Computed values

Task: estimate the r2SCAN result for Al4PAs2Sb (P-42m).
Answer: speed of sound (shear waves, polycrystal) 3.452 km s⁻¹ and Debye temperature ΘD from the average sound velocity 397.0 K

Q: What does PBEsol give for Mn2Co2HfZrSi4 (C222)?
A: The speed of sound (shear waves, polycrystal) is 3.380 km s⁻¹ and the Debye temperature ΘD from the average sound velocity is 472.9 K.

Task: estimate the PBEsol result for Ti2CrN (P-3m1).
Answer: speed of sound (shear waves, polycrystal) 3.509 km s⁻¹ and Debye temperature ΘD from the average sound velocity 510.1 K

Task: estimate the PBEsol result for AgGaSTe (Cc).
Answer: speed of sound (shear waves, polycrystal) 1.871 km s⁻¹ and Debye temperature ΘD from the average sound velocity 214.1 K

Q: What does Stillinger-Weber (force field) give for Cd2Hg2SSe2Te (C2)?
A: The speed of sound (shear waves, polycrystal) is 1.857 km s⁻¹ and the Debye temperature ΘD from the average sound velocity is 202.2 K.

Task: estimate the PET-OMat-S (machine-learned potential) result for Ni9FeSn2 (Immm).
Answer: speed of sound (shear waves, polycrystal) 2.618 km s⁻¹ and Debye temperature ΘD from the average sound velocity 378.7 K

Task: estimate the PET-OMat-S (machine-learned potential) result for Cu3AsSe3S (R3m).
Answer: speed of sound (shear waves, polycrystal) 1.846 km s⁻¹ and Debye temperature ΘD from the average sound velocity 224.0 K

Task: estimate the SevenNet-0 (machine-learned potential) result for CrRe3Fe2Al2 (Fmmm) (remark: doubtful: it relaxed to a cell whose proportions differ from the given one's by over 8%).
Answer: speed of sound (shear waves, polycrystal) 1.793 km s⁻¹ and Debye temperature ΘD from the average sound velocity 255.0 K

Task: estimate the PBEsol result for Pd4Pt2Ge3 (Amm2).
Answer: speed of sound (shear waves, polycrystal) 1.964 km s⁻¹ and Debye temperature ΘD from the average sound velocity 268.0 K

Q: What does r2SCAN give for Ca2CdC3N6 (C2/m)?
A: The speed of sound (shear waves, polycrystal) is 2.526 km s⁻¹ and the Debye temperature ΘD from the average sound velocity is 351.9 K.

Task: estimate the PET-MAD-S 1.6 (machine-learned potential) result for Rb2AcYTeS3 (Pm).
Answer: speed of sound (shear waves, polycrystal) 2.273 km s⁻¹ and Debye temperature ΘD from the average sound velocity 234.9 K

Q: What does HSE06 give for Cr3Ru (Immm)?
A: The speed of sound (shear waves, polycrystal) is 4.096 km s⁻¹ and the Debye temperature ΘD from the average sound velocity is 597.5 K.

Task: estimate the PBEsol result for Cd3Mg2STe4 (Imm2).
Answer: speed of sound (shear waves, polycrystal) 1.651 km s⁻¹ and Debye temperature ΘD from the average sound velocity 174.8 K

Q: What does PET-OMat-S (machine-learned potential) give for Be4Se3O (P-43m)?
A: The speed of sound (shear waves, polycrystal) is 4.009 km s⁻¹ and the Debye temperature ΘD from the average sound velocity is 543.3 K.

Q: What does PET-OMat-S (machine-learned potential) give for BaCaAgAuBi2 (C2/m)?
A: The speed of sound (shear waves, polycrystal) is 1.550 km s⁻¹ and the Debye temperature ΘD from the average sound velocity is 164.8 K.

Task: estimate the r2SCAN result for BaNiSO (Cmcm).
Answer: speed of sound (shear waves, polycrystal) 2.550 km s⁻¹ and Debye temperature ΘD from the average sound velocity 320.1 K

Task: estimate the HISS result for CrCoPd2 (P4/mmm) (remark: doubtful: it relaxed to a cell whose proportions differ from the given one's by over 8%).
Answer: speed of sound (shear waves, polycrystal) 1.891 km s⁻¹ and Debye temperature ΘD from the average sound velocity 258.5 K

Task: estimate the MACE-MPA-0 (machine-learned potential) result for Zr2Cu4Si3Ge (Amm2).
Answer: speed of sound (shear waves, polycrystal) 3.167 km s⁻¹ and Debye temperature ΘD from the average sound velocity 429.7 K

Q: What does PET-MAD-S 1.6+D3(BJ) (machine-learned potential) give for Cs4K2Rb2SeS3 (Fmm2)?
A: The speed of sound (shear waves, polycrystal) is 1.295 km s⁻¹ and the Debye temperature ΘD from the average sound velocity is 125.5 K.

Task: estimate the PBEsol result for In2BiSb (P-4m2).
Answer: speed of sound (shear waves, polycrystal) 1.618 km s⁻¹ and Debye temperature ΘD from the average sound velocity 162.7 K

Q: What does PET-OMAD-S (machine-learned potential) give for Y2TaNbO8 (C2)?
A: The speed of sound (shear waves, polycrystal) is 3.276 km s⁻¹ and the Debye temperature ΘD from the average sound velocity is 474.9 K.

Q: What does PBEsol give for Sr3CaZn2N3Cl3 (Cm)?
A: The speed of sound (shear waves, polycrystal) is 2.526 km s⁻¹ and the Debye temperature ΘD from the average sound velocity is 313.7 K.

Q: What does PET-OMat-S (machine-learned potential) give for Ag2In2Se3S (C2)?
A: The speed of sound (shear waves, polycrystal) is 1.672 km s⁻¹ and the Debye temperature ΘD from the average sound velocity is 184.5 K.

Task: estimate the PBEsol result for GeSi13 (R3m).
Answer: speed of sound (shear waves, polycrystal) 4.869 km s⁻¹ and Debye temperature ΘD from the average sound velocity 589.3 K